compound, system, method, remark, result
a-SiO2 (4.1 OH/nm²), "reaction O-[C4H12NSi]* + Hf(OtBu)4 → O-Hf(OtBu)3* + [C4H12NSi]OtBu (Hf(OtBu)4 = tetrakis(tert-butoxo)hafnium) at a full inhibitor layer of bis(dimethylamino)dimethylsilane (bound by SiMe2(NMe2)2 + H* → SiC4H12N* + C2H7N; 2.1 per nm²), less one molecule per cell,, 1.45 nm² supercell", ωB97M-V//r2SCAN+rVV10, "not checked against measurements; crowded by its periodic images; from a constrained structure, not a true saddle; one patch of a glass that a learned potential made; the reference layer relaxed to a lower form; the slab has a lower form", activation barrier from the adsorbed state 1.76 eV
a-Si3N4 slab terminated by NH2 (4.3 nm⁻²) and NH (4.3 nm⁻²), "reaction Co(CO)3(NO) → Co(CO)2(NO)* + CO, 1.16 nm² supercell", ωB97M-V//r2SCAN+rVV10, r2SCAN+rVV10 missed its lab check on barriers; its edge-sharing tetrahedra may be unusually reactive; its electronic state is in doubt; one patch of a glass that a learned potential made; the adsorbed and transition states count from slightly different forms of the surface; the slab has a lower form, activation barrier from the adsorbed state 0.95 eV
clean Ge(001)-2×1, "reaction GeH4(g) → GeH3* + H* (dissociative adsorption; GeH3 goes to the Ge atom and H to the Si atom) at the two atoms of one dimer (bare Ge and bare Si), 2.56 nm² cell", rev-vdW-DF2//r2SCAN+rVV10, r2SCAN+rVV10 missed its lab check on barriers, activation energy from the adsorbed state 0.48 eV; apparent activation energy (TS relative to the separated reactants) 0.14 eV; reverse activation energy 1.78 eV; max(Ej − Ei) over all states i and later states j of the reaction path 0.48 eV
clean Si(111)-2×2 with adatoms, "reaction SiHCl3(g) → SiCl3* + H* (dissociative adsorption; SiCl3 goes to the Si rest atom and H to the Si adatom) at an adatom and the nearest rest atom (bare Si and bare Si), 1.54 nm² supercell", r2SCAN+rVV10, this method missed its lab check on barriers; a barrierless path may exist, activation energy from the adsorbed state 0.37 eV; ΔE‡ relative to separated reactants -0.07 eV; reverse activation energy 2.11 eV; overall barrier Eb (biggest climb from any state to a downstream state in the energy diagram) 0.37 eV